First-principles data

RuHF4 adsorbed on Al-terminated RuAl(100) by rev-vdW-DF2 → d(Ru_ads–Al_surf), shortest 2.73 angstrom, d(F_ads–Al_surf), shortest 1.78 angstrom, Ru–F bond length in the adsorbate 2.13 angstrom, Ru–H bond length in the adsorbate 1.60 angstrom